DFT results

Task: estimate the r²SCAN result for TiNiRhSn (F-43m).
Answer: formation energy -0.55 eV atom⁻¹

Q: What does r²SCAN give for Sc₂GeSb (Cmcm)?
A: The formation energy is -0.94 eV atom⁻¹.